{"compound": "surface-hydroxylated m-HfO₂(1̄11) (2.3 OH_t and 2.3 OH_br per nm²)", "system": "Cl atom (bonded to Si; accepting an H bond from O) of intact adsorbed SiMe2Cl2, surface concentration Γ = 0.76 nm⁻²", "method": "HSE06 ΔSCF on r2SCAN+rVV10 geometries", "remark": "its lab check passed, but had no case like this; partly dissociated, with a bond stretched by over 18%; at best metastable, as a reacted form is lower", "Cl 2p3/2 core-level binding energy (CLBE, from the surface's pre-adsorption vacuum level, aligned to one measured peak) [eV]": 204.12}